Calculated properties

When Ho6P5 (space group C2/m) is calculated with r²SCAN (remark: 4f moments left out), the net moment is 0.00 μB/atom.

We ran r²SCAN on In3Pd4Sr2 (space group Cmce) and found that its theoretical band gap is 0.00 eV.

When CdMoTeO6 (space group P-421m) is calculated with r²SCAN+rVV10, the net moment is 0.00 μB/atom.

When LiEuCu2Ge2 (space group P-3m1) is calculated with r²SCAN, the share of the equilibrium shape on {0001} is 0.7 %.